r2SCAN gives Pd3Al (Pm-3m) a bulk modulus of 182 GPa.
HSE06 gives hexagonal Na₂SnSi₃O₉ (P6₃/m) a net spin moment of 0.00 μ_B/atom.